Calculations on titanium triselenide (space group No. 11) with DFT-LDA yield a volume of 20 Å³ per atom.

With r2SCAN+rVV10, we obtain for CaLaPt (space group No. 63) an energy of formation of -0.8 eV per atom.

Calculations on Cd3S2Se (space group No. 71) (at 1.5 GPa) with GGA-PBEsol yield a volume of 20 Å³ per atom.

Calculations on CaGa3Mg (space group No. 119) with HSE12 yield a density of states within about 0.2 eV of the Fermi level of 0.185 states/eV per atom, a shear modulus (Hill average) of 43.32 GPa, a Young's modulus (Hill average) of 102.6 GPa, an elastic constant C11 of 104.0 GPa, an elastic constant C12 of 30.14 GPa and an elastic constant C13 of 21.17 GPa.

Calculations on AlCu5 (space group No. 216) with MACE-MPA-0 (machine-learned potential) yield a longitudinal speed of sound in a polycrystal of 4.811 km/s, a transverse speed of sound in a polycrystal of 2.367 km/s and an elastic Debye temperature of 336.4 K.

Calculations on Cu2GaInSe2Te2 (space group No. 5) (-3% biaxial strain in the (001) plane) with r²SCAN yield a lattice constant a of 8.128 Å, a lattice constant b of 11.45 Å, a lattice constant c of 5.907 Å, a density of 6.013 g/cm³, a mean distance to the nearest neighbour of 2.471 Å and a shortest distance from Se to its first shell of neighbours of 2.404 Å.

Calculations on Al2ScSn (space group No. 123) with WC+SOC yield a density of states within about 0.2 eV of the Fermi level of 0.536 states/eV per atom.

Calculations on Al4AsP2Sb (space group No. 160) with GFN1-xTB (tight binding) (remark: without LO-TO splitting) yield a top optical phonon of 416 cm⁻¹.